First-principles data

At the r2SCAN+rVV10 level, a sheet of HfZrTiSe6 shows an electron affinity of 5.32 eV. At the WC level, a sheet of BiSbBr6 shows an electron affinity of 4.02 eV. At the DFT-r2SCAN level, a sheet of tungsten diselenide (WSe₂) (under an in-plane biaxial strain of +2%) shows an electron affinity of 4.02 eV. According to DFT-r2SCAN, a sheet of HfSn₃S₈ (hafnium tin sulfide) (under an in-plane biaxial strain of +2%) has an electron affinity of 5.90 eV. At the DFT-r2SCAN level, a sheet of HfZrS₄ (hafnium zirconium sulfide) (uniaxial ε = +2.4% along the shortest lattice translation) shows an electron affinity of 5.18 eV. At the PBE+D3(BJ) level, a sheet of Ga₂SeS (remark: doubtful) shows an electron affinity of 3.94 eV. At the DFT-PBEsol level, a sheet of manganese(II) chloride (MnCl₂) (remark: not the ground state) shows an electron affinity of 4.58 eV. At the DFT (LDA) level, a sheet of ZrAsBr (uniaxial ΔL/L_0 = +2.4% along the in-plane direction orthogonal to a shortest lattice vector) (remark: doubtful) shows an electron affinity of 3.78 eV. According to DFT-r2SCAN, a sheet of MnBi₂Se₂Te₂ has an electron affinity of 4.47 eV. At the DFT-PBE level, a sheet of WTe2 shows an electron affinity of 3.62 eV. According to DFT-PBEsol, a sheet of MgO has an electron affinity of 1.99 eV. At the DFT-PBEsol level, a sheet of In₆TeS₅ (uniaxial ε = +0.75% along the shortest lattice translation) (remark: doubtful) shows an electron affinity of 4.48 eV. At the PBE+U level, a sheet of WMoSe₄ (tungsten molybdenum selenide) shows an electron affinity of 3.94 eV. According to PBEsol+D3(BJ), a sheet of BiSbTe3 (+3.2% biaxial strain in its plane) has an electron affinity of 4.64 eV. At the DFT-PBE level, a sheet of W₃MoS₇Te (remark: doubtful) shows an electron affinity of 3.63 eV. At the DFT-PBEsol level, a sheet of WSSe (remark: doubtful) shows an electron affinity of 3.98 eV. At the PBE+D3(BJ) level, a sheet of Sn₂SO (remark: doubtful) shows an electron affinity of 3.45 eV. At the PBE0@PBE level, a sheet of tungsten disulfide (WS₂) (lattice parameters set to WSe₂ values) shows an electron affinity of 4.08 eV. According to DFT-PBE, a sheet of ZrSSe (+2% biaxial strain in its plane) (remark: doubtful) has an electron affinity of 5.11 eV. According to DFT-HSE06, a sheet of VSSe (under an in-plane biaxial strain of -0.5%) (remark: doubtful) has an electron affinity of 5.61 eV. At the DFT-PBEsol level, a sheet of GeSb₂Se₄ (remark: doubtful) shows an electron affinity of 5.52 eV. According to SCAN, a sheet of ZrSnS₂Se₂ (under an in-plane biaxial strain of +3%) has an electron affinity of 5.86 eV. According to optB88-vdW, a sheet of SbVC₂ (under an in-plane biaxial strain of +2.4%) (remark: doubtful) has an electron affinity of 5.21 eV. At the DFT-PBEsol level, a sheet of PbO (-1.5% uniaxial strain in its plane, at right angles to a shortest lattice vector) shows an electron affinity of 2.05 eV. At the LAK level, a sheet of SnBiSbTe₄ (uniaxial ΔL/L_0 = +1% along the in-plane direction orthogonal to a shortest lattice vector) (remark: doubtful) shows an electron affinity of 4.18 eV. At the DFT-PBEsol level, a sheet of PtZrTiS6 (on the lattice of HfZrTiS6) shows an electron affinity of 5.40 eV. At the DFT-PBEsol level, a sheet of MoW₃S₂Se₆ (under an in-plane biaxial strain of +2%) (remark: doubtful) shows an electron affinity of 4.11 eV. According to PBE0@PBE, a sheet of HfZrS2Se2 (+1.5% biaxial strain in its plane) has an electron affinity of 4.39 eV. According to DFT-r2SCAN, a sheet of gold(I) bromide (AuBr) has an electron affinity of 3.15 eV. According to DFT-PBEsol, a sheet of HfSSe has an electron affinity of 5.13 eV. At the SCAN level, a sheet of WMo₂S₆ (tungsten molybdenum sulfide) (under an in-plane biaxial strain of +2.4%) shows an electron affinity of 4.55 eV. According to DFT-PBE, a sheet of hafnium diselenide (HfSe₂) (under an in-plane biaxial strain of +1%) has an electron affinity of 5.56 eV.